Simulation summary

Th2RuSi3 (Imm2) / r2SCAN+rVV10 / net spin moment 0.00 μB/atom
Ga$_{4}$Ti$_{2}$Zr (I4/mmm) / r2SCAN / net spin moment 0.00 μB/atom
Tl$_{7}$Cs (R$\bar{3}$m) / r2SCAN / net spin moment 0.00 μB/atom
SbOF (P2$_{1}$2$_{1}$2$_{1}$) / r2SCAN+D4 / net spin moment 0.00 μB/atom
InAuMg (P$\bar{6}$2m) / r2SCAN / net spin moment 0.00 μB/atom
TaO$_{2}$ (P2$_{1}$/c) / r2SCAN+rVV10 / net spin moment 0.00 μB/atom
Pt$_{2}$CaNaP$_{2}$ (P$\bar{6}$m2) / PBEsol / net spin moment 0.00 μB/atom
Bi$_{2}$YO$_{4}$I (P4/mmm) / r2SCAN+D4 / net spin moment 0.00 μB/atom
Na$_{3}$H$_{3}$O$_{2}$ (Cm) / r2SCAN / net spin moment 0.00 μB/atom
Sn$_{3}$Pt$_{2}$IrAc$_{3}$ (P$\bar{6}$2m) / r2SCAN / net spin moment 0.00 μB/atom
Ga$_{2}$O$_{3}$ (Cc) / PBEsol / net spin moment 0.00 μB/atom
Ti$_{4}$Nd$_{4}$O$_{9}$Se$_{5}$ (Amm2) / r2SCAN (remark: 4f moments left out) / net spin moment 0.00 μB/atom